Calculated properties

HSE06 at r2SCAN's lattice run on polar orthorhombic HfO2 (Pca21), Si_Hf-Va_O complex, charge +1, at a 4-fold site of O, C1 symmetry, atom: the defect's Si, with 6 O as neighbours finished: single-atom (Einstein) wavenumber (stiffest axis, with all other atoms held) = 524 cm-1
r2SCAN run on wurtzite GaN (P63mc), Ca on Ga's site next to interstitial F, charge -1, C1 symmetry, atom: the defect's F, with 3 Ga, 1 Ca and 4 N as neighbours finished: single-atom (Einstein) wavenumber (stiffest axis, with all other atoms held) = 453 cm-1, single-atom (Einstein) wavenumber (middle axis, with all other atoms held) = 434 cm-1, single-atom (Einstein) wavenumber (softest axis, with all other atoms held) = 363 cm-1
r2SCAN run on rutile GeO2, Va_O-H_i complex, charge +1, C2v symmetry, atom: the defect's H, with 3 Ge as neighbours (remark: the H fills the vacancy) finished: single-atom (Einstein) wavenumber (stiffest axis, with all other atoms held) = 1272 cm-1, single-atom (Einstein) wavenumber (middle axis, with all other atoms held) = 936 cm-1, single-atom (Einstein) wavenumber (softest axis, with all other atoms held) = 921 cm-1
HSE06 at r2SCAN's lattice run on 4H-SiC, Si_C-Ti_Si complex, 4H polytype, charge 0, C3v symmetry, atom: the defect's Si, with 3 Si and 1 Ti as neighbours finished: single-atom (Einstein) wavenumber (stiffest axis, with all other atoms held) = 475 cm-1